Computed values

formula; case; theory; result
gaseous Te(CF3)⁻; singlet, anion of: (trifluoromethyl)tellurium; ωB97X-D3(BJ); "net Hirshfeld charge on the Te atom -0.63 e; sum of Hirshfeld atomic charges over the CF3 group -0.37 e"
gaseous Te(NHMe)2⁻; doublet, anion of: bis(methylamido)tellurium; ωB97X-D3(BJ); "net Hirshfeld charge on the Te atom -0.21 e; Hirshfeld charge on each methylamido ligand -0.39 e; Hirshfeld spin on Te 0.51; Hirshfeld spin population on each methylamido ligand 0.25"
gaseous TeBr4⁻; doublet, anion of: tellurium tetrabromide; ωB97X-D3(BJ); "net Hirshfeld charge on the Te atom 0.33 e; net charge on each Br atom from Hirshfeld population analysis -0.33 e; Hirshfeld spin on Te 0.53; Hirshfeld ρ_s per Br atom 0.12"
gaseous TeCl(OMe)⁺; doublet, cation of: chloro(methoxo)tellurium; ωB97X-D3(BJ); "net Hirshfeld charge on the Te atom 0.85 e; net Hirshfeld charge on the Cl atom 0.07 e; Hirshfeld (stockholder) charge of coordinated methoxide 0.08 e; Hirshfeld spin on Te 0.70; Hirshfeld spin on Cl 0.10; Hirshfeld spin population on the methoxy ligand 0.19"